Simulation summary

compound; symmetry; theory; result
Ba2 P1 Pt6 Sb1; C2/m; r²SCAN; enthalpy of formation -0.8 eV per atom
C32H26N2; P-1; HSE06; calculated E_gap 3.2 eV